Q: What does PBEsol + Boltzmann transport give for bcc Mo(110) roughened by a half-monolayer strip of its own atoms between two straight steps (steps about 12.9 Å apart, 70 Å² surface cell) (remark: the same calculation in r2SCAN missed its lab check)?
A: The diffuseness 1 - p of electron scattering (share of drift momentum lost, 0 if specular) is 0.503, the added resistivity times thickness per surface of a thick film (averaged over current directions) is 5.15 μΩ cm nm, the added resistivity times thickness per surface of a thick film (current along [1-1-1], parallel to the steps) is 3.22 μΩ cm nm and the added resistivity times thickness per surface of a thick film (current along [1-12], across the steps) is 7.10 μΩ cm nm.

Task: estimate the LAK + Boltzmann transport result for the (111) surface of CsCl-type NiAl with one N atom per periodic cell adsorbed on its terminating Al plane (in-plane cell area 128 Å²) (remark: the same calculation in r2SCAN missed its lab check on pure metals).
Answer: diffuseness 1 - p of electron scattering (share of drift momentum lost, 0 if specular) 0.837, added resistivity times thickness per surface of a thick film 13.27 μΩ cm nm, diffuse-scattering cross-section per defect 7.4 Å² and rise in resistivity times thickness over the clean surface's, scaled to one defect per nm² 1.18 μΩ cm nm